Q: What does r2SCAN+rVV10 give for a gain peak (mostly the O-H stretch of OH bonded to Si) in the infrared difference spectrum (after less before, reacting groups only, field normal to the surface, 20 cm-1 line width) of the step O-H* + O-HfBr3* → (O)2HfBr2* + HBr (earlier: HfBr4 binds at O-H and loses Br as HBr) on amorphous SiO2 surface model (OH coverage = 4.1 nm⁻²) (slab model with a cell area of 1.5 nm²) (remark: not checked against measurements; one small patch, and a learned potential made the glass; the product may have lower forms)?
A: The IR intensity gain per cell, expressed as a single line of equal peak height is 24 km/mol.